Calculated properties

CdBr2, sheet, on the lattice of CdCl2 / DFT (r2SCAN) / electron affinity (EA) 3.40 eV
normal spinel Zn2SnO4 (space group Fd-3m) / DFT (PBE) / formation enthalpy -1.39 eV per atom